Calculated properties

With r²SCAN, we obtain for M-type TaLuO4 a lattice constant a of 6.917 Å, a lattice constant b of 10.83 Å, a lattice constant c of 5.025 Å and a β of the conventional cell of 131.0 °.
Calculations on Zn3Ni2Y (P6/mmm) with PBEsol yield a density of states within about 0.4 eV of the Fermi level of 0.594 states/eV per atom.
Calculations on Te substituting for Se (4-fold site) in Cr4TiSe8 (P-3m1) (1 in 16) with rMS-RPBEl (remark: doubtful: it includes the strain energy of another functional's geometry) yield a substitution energy of 0.47 eV.
Calculations on a neutral Hf vacancy in ZrHfC (P3m1) (27-atom simulation cell, with respect to the elemental phases) with PBEsol yield a formation energy of 4.98 eV.
With SevenNet-l3i5 (machine-learned potential), we obtain for a Pt dopant on a Ga site in MAX-phase GaNb2C (sublattice concentration 1/8) a substitution energy of 0.27 eV.
Calculations on a Sn dopant on a Nb site in NbLa3O7 (C2221) (sublattice concentration 1/4) with r²SCAN yield a net spin moment of the cell of 0.991 μB and a largest spin moment on one atom of 0.142 μB.
Calculations on a neutral Au vacancy in AgAu2PdCa4 (R-3m) (32 atoms/cell) with r²SCAN yield a mean outward shift of the defect site's first shell of neighbours of 0.011 Å and a largest shift of a host atom of 0.045 Å.
Calculations on the (11-20) surface of MoVTaC2 (R3m) (thickness t = 4.5 Å) with HISS+SOC yield a calculated band gap of 0.00 eV.
Calculations on a Se dopant on a P site in AlGa3P4 (I-42m) (sublattice concentration 1/16) with LDA yield a calculated widest gap near the Fermi level of 1.255 eV and a calculated gap between filled and empty levels of 0.000 eV.
Calculations on a freestanding sheet of Pt2Sn3S10 (C2/m) (layer number N = 1) with HISS yield a calculated band gap of 2.93 eV.
With r2SCAN-L, we obtain for a neutral W-on-Zr antisite (site 3 of 3) in Al2W3Zr3C4 (P3m1) (48 atoms/cell) a density of states within about 0.4 eV of the Fermi level of 0.435 states/eV per atom.
Calculations on Co7Rh2Ir5 (P3m1) with PBEsol yield a formation energy of 0.08 eV per atom.